First-principles data

Crystal; Symmetry; Case; Method; ΔEf [eV/atom]
copper antimonide (Cu13Sb10); P-3; NSP calculation; r2SCAN+rVV10; 0.05